Computed values

- fluorinated m-ZrO2(-111) with 18.0 F/nm², reaction Zr(NMe2)3* + F* + HNMe2(g) → Zr(NMe2)4* + HF(g) at a top Zr atom (originally bonded to already come out onto the surface, 6.4 Å from its site, and has 6 F), in a rebuilt form of the surface, 1.33 nm² cell: rev-vdW-DF2//r2SCAN+rVV10 (remark: not checked against measurements; a state may be metastable; includes a rearrangement of the surface; the surface has many rebuilt forms, and lower ones may exist; the surface is metastable, as it has a lower form) reaction energy of the ligand's uptake 0.87 eV
- amorphous Ga-Zn oxide (Ga:Zn = 5:1), Ga atom (with a share of the trapped electrons; neighbours O at 1.94, 2.00 and 2.02 Å; nearest metal Zn at 2.40 Å; 3.71 Å from the defect) at interstitial H (charge -1; as a hydroxyl; nearest metals Ga at 2.4 Å, Ga at 2.6 Å, Ga at 2.6 Å, Ga at 2.8 Å and Zn at 2.8 Å): r²SCAN (remark: such values missed their lab check; a learned potential made the glass; it may ionize in a larger cell; metals trap two of the electrons, and in HSE06 such forms are almost never as stable as charge +1; includes a lasting rearrangement of the glass) quadrupole coupling C_Q of ⁷¹Ga 38.2 MHz, field-gradient asymmetry η 0.21
- perovskite CaTiO3 with 2 Y for Ca and 1 Ca vacancy in 8 formula units, lowest arrangement found, stress-free, space group Pm, pseudocubic axes a ≤ b ≤ c: r2SCAN+rVV10 (remark: not checked against measurements) lattice constant a 3.793 Å, lattice constant b 3.793 Å, lattice constant c 3.823 Å, volume per formula unit 54.99 Å³
- gas-phase reaction Rh(MeCp)(C2H4)2 + H2 → RhH(C2H4)2 + MeCpH: PBE0-D3(BJ) (remark: not checked against measurements) reaction enthalpy at 298 K 163.2 kJ/mol, reaction entropy at 298 K and 1 bar 78 J/(mol K)
- gaseous HNEt2, name: diethylamine: PBE0-D3(BJ)//ωB97X-D3(BJ) vertical ionization energy 8.52 eV, adiabatic ionization energy 7.77 eV
- the gas-phase reaction Rh(acac)3 + H2 → RhH(acac)2 + Hacac, acac: acetylacetonato: transition-state theory on ωB97M(2)//PBE0-D3(BJ) (remark: not checked against measurements; oxidative addition wasn't searched) log10 of the rate per molecule in s⁻¹ under 100 Pa of the co-reactant (200 °C) -13.0, log10 of the rate per molecule in s⁻¹ under 100 Pa of the co-reactant (300 °C) -9.8, log10 of the rate per molecule in s⁻¹ under 100 Pa of the co-reactant (400 °C) -7.5
- Ga2O3 (amorphous), O atom (neighbours Ga at 1.84 Å (which has 4 O), Ga at 1.90 Å (5 O), Ga at 1.91 Å (5 O)), defect-free, quenched sample 1: LAK ΔSCF on r2SCAN geometries (remark: not checked against measurements; a learned potential made the glass) core-level O 1s binding-energy shift (relative to its element's mean in the defect-free film) 0.22 eV
- gaseous SrH, name: strontium monohydride: PBE0-D3(BJ)//ωB97X-D3(BJ) (remark: not checked against measurements) vertical ionization energy 5.34 eV, adiabatic ionization energy 5.30 eV, vertical electron affinity 0.78 eV, adiabatic electron affinity 0.80 eV, anion vertical detachment energy 0.83 eV
- amorphous In-Ga-Zn oxide (In:Ga:Zn = 3:1:1), O atom (neighbours Ga at 1.85 Å (which has 5 O), Zn at 2.06 Å (5 O), In at 2.11 Å (4 O), In at 2.20 Å (6 O); 3.52 Å from the defect) at an O vacancy holding one H (charge 0; as H on metal; the missing O was bonded to 3 In; nearest metals In at 2.0 Å, In at 2.1 Å, In at 2.1 Å, Ga at 3.5 Å and In at 3.8 Å): LAK on r2SCAN geometries (remark: a learned potential made the glass; it may ionize in a larger cell; this form is never the stable one in HSE06) net s spin on the atom (in its PAW sphere) 0.011 electrons, net p spin on the atom (in its PAW sphere) 0.084 electrons
- reduced-density amorphous InGaZnO4 (ρ = 4.75 g cm⁻³), Zn atom (bonded to 4 O at 1.92 to 2.04 Å), defect-free, quenched sample 1: r²SCAN (remark: such values missed their lab check; a learned potential made the glass) quadrupole coupling C_Q of ⁶⁷Zn 23.1 MHz, field-gradient asymmetry η 0.41
- CHF3 adsorbed on amorphous Si3N4 with 4.3 NH2 and 4.3 NH per nm², coverage 0.86 per nm², intact: ωB97M-V//r2SCAN+rVV10 (remark: not checked against measurements; one small patch, and a learned potential made the glass; the surface is metastable, as it has a lower form) adsorption energy (negative if bound) -0.59 eV
- HfO2 with the monoclinic P21/c structure, Gd acceptors on 12.5% of the cation sublattice, O-site vacancies (3.12%) providing charge compensation, clamped to the polar phase's (001) plane at +2% biaxial strain, in its own lowest orientation, one quasi-random Hf28Gd4O62 cell: r2SCAN+rVV10 mean Born effective charge of Gd 3.96 e, mean Born effective charge of Hf 5.08 e, mean Born effective charge of O -2.55 e